Calculated properties

* HfO2 (Pca21), N on O's site, charge 0, spin 1/2, on the O site with 3 Hf at a mean 2.10 Å, about C1 symmetry, nucleus: O with 3 Hf at 2.03 to 2.14 Å, 2.81 Å from the atom with the most spin: DD-PBE0 on HSE06 geometries (remark: the electron may be partly the host's own) Fermi contact hyperfine coupling a_iso of ¹⁷O -9.19 MHz, anisotropic part b of the ¹⁷O hyperfine interaction (A∥ = a_iso + 2b) -4.08 MHz, ¹⁷O C_Q 1.93 MHz, N↑ − N↓ in the atom's Voronoi cell 0.023 electrons
* α-quartz SiO₂ (P3₂21, trigonal), Cr-on-Si substitution (Cr_Si), charge 0, spin 1, about C2 symmetry, nucleus: O with 1 Si at 1.62 Å and 1 Cr at 1.74 Å, 1.74 Å from the atom with the most spin, mean of 2 alike, the lower in isotropic coupling's size of 2 such: r2SCAN on HSE06 geometries (remark: in a test radical the isotropic part was over 25% off the all-electron value) Fermi contact hyperfine coupling a_iso of ¹⁷O -1.54 MHz, anisotropic part b of the ¹⁷O hyperfine interaction (A∥ = a_iso + 2b) 3.25 MHz
* alpha-Al₂O₃, Al vacancy (V_Al), charge 0, spin 3/2, about C3 symmetry, nucleus: O with 3 Al at 1.76 to 1.86 Å, 2.81 Å from the atom with the most spin, mean of 3 alike: PBEsol on HSE06 geometries (remark: the ground state is unsure) Fermi contact hyperfine coupling a_iso of ¹⁷O -1.74 MHz, anisotropic part b of the ¹⁷O hyperfine interaction (A∥ = a_iso + 2b) -5.51 MHz, ¹⁷O C_Q 1.28 MHz, N↑ − N↓ in the atom's Voronoi cell 0.109 electrons
* InGaZnO₄ (P2/m, monoclinic), Co-on-Ga substitution (Co_Ga), Ga and Zn ordered in rows, charge +1, spin 3/2, about Cs symmetry, nucleus: O with 1 Ga at 1.93 Å, 1 Co at 1.96 Å and 2 Zn at 2.03 Å, 1.96 Å from the atom with the most spin: hybrid DFT (HSE06) (remark: the ground state is unsure) Fermi contact hyperfine coupling a_iso of ¹⁷O -1.79 MHz, anisotropic part b of the ¹⁷O hyperfine interaction (A∥ = a_iso + 2b) 3.72 MHz, ¹⁷O C_Q -3.67 MHz, nuclear quadrupole coupling asymmetry η 0.61, N↑ − N↓ in the atom's Voronoi cell -0.074 electrons, p contribution to the site's PAW-sphere spin magnetisation -0.065 electrons
* zircon-type ZrSiO₄, O vacancy (V_O), charge -1, spin 1/2, about Cs symmetry, nucleus: O with 1 Si at 1.63 Å and 2 Zr at 2.14 to 2.26 Å, 3.98 Å from the atom with the most spin, mean of 2 alike: DD-PBE0 on HSE06 geometries Fermi contact hyperfine coupling a_iso of ¹⁷O -5.54 MHz, anisotropic part b of the ¹⁷O hyperfine interaction (A∥ = a_iso + 2b) -0.70 MHz, N↑ − N↓ in the atom's Voronoi cell 0.011 electrons
* beta-Ga2O3 (C2/m), N on O's site, charge +2, spin 1/2, on the O site with 3 Ga at a mean 1.91 Å, about C1 symmetry, nucleus: O with 3 Ga at 1.82 to 1.94 Å, 2.84 Å from the atom with the most spin: DD-PBE0 on HSE06 geometries Fermi contact hyperfine coupling a_iso of ¹⁷O -6.23 MHz, anisotropic part b of the ¹⁷O hyperfine interaction (A∥ = a_iso + 2b) -3.34 MHz, ¹⁷O C_Q 6.62 MHz, N↑ − N↓ in the atom's Voronoi cell 0.017 electrons
* anatase TiO₂ (I4₁/amd, tetragonal), N–H complex (N_O–Hᵢ), charge +1, spin 1/2, about Cs symmetry, nucleus: O with 3 Ti at 1.92 to 2.05 Å, 2.55 Å from the atom with the most spin, mean of 2 alike: DD-PBE0 on HSE06 geometries (remark: this charge is never the stable one) Fermi contact hyperfine coupling a_iso of ¹⁷O -13.5 MHz, anisotropic part b of the ¹⁷O hyperfine interaction (A∥ = a_iso + 2b) -9.40 MHz, ¹⁷O C_Q 1.90 MHz, N↑ − N↓ in the atom's Voronoi cell 0.056 electrons
* zincite (ZnO), Mn-on-Zn substitution (Mn_Zn), charge +2, spin 3/2, about Cs symmetry, nucleus: O with 1 Mn at 1.77 Å and 3 Zn at 2.13 to 2.15 Å, 1.77 Å from the atom with the most spin: r2SCAN on HSE06 geometries (remark: in a test radical the isotropic part was over 25% off the all-electron value) Fermi contact hyperfine coupling a_iso of ¹⁷O -5.21 MHz, anisotropic part b of the ¹⁷O hyperfine interaction (A∥ = a_iso + 2b) 5.89 MHz
* HfSiO₄ (I4₁/amd, tetragonal), H–H complex (Hᵢ–Hᵢ), charge -1, spin 1/2, about C2 symmetry, nucleus: O with 1 Si at 1.70 Å and 2 Hf at 2.10 to 2.22 Å, 2.57 Å from the atom with the most spin, mean of 2 alike: PBEsol on HSE06 geometries (remark: this charge is never the stable one) Fermi contact hyperfine coupling a_iso of ¹⁷O -15.0 MHz, anisotropic part b of the ¹⁷O hyperfine interaction (A∥ = a_iso + 2b) -2.94 MHz, ¹⁷O C_Q -2.77 MHz, N↑ − N↓ in the atom's Voronoi cell 0.022 electrons
* monoclinic ZrO2 (P21/c), Fe on Zr's site, charge -1, spin 5/2, about C1 symmetry, nucleus: O with 1 Fe at 1.97 Å and 2 Zr at 2.07 to 2.14 Å, 1.97 Å from the atom with the most spin: DD-PBE0 on HSE06 geometries Fermi contact hyperfine coupling a_iso of ¹⁷O -13.2 MHz, anisotropic part b of the ¹⁷O hyperfine interaction (A∥ = a_iso + 2b) -2.41 MHz, ¹⁷O C_Q -2.19 MHz, N↑ − N↓ in the atom's Voronoi cell 0.148 electrons
* Si₂N₂O (Cmc2₁, orthorhombic), vacancy–H complex (V_N–Hᵢ), charge +1, spin 1/2, about C1 symmetry, nucleus: O with 2 Si at 1.60 to 1.66 Å, 1.6 Å from the atom with the most spin: DD-PBE0 on HSE06 geometries (remark: this charge is never the stable one) Fermi contact hyperfine coupling a_iso of ¹⁷O -53.9 MHz, anisotropic part b of the ¹⁷O hyperfine interaction (A∥ = a_iso + 2b) -4.71 MHz, ¹⁷O C_Q -5.57 MHz, N↑ − N↓ in the atom's Voronoi cell 0.035 electrons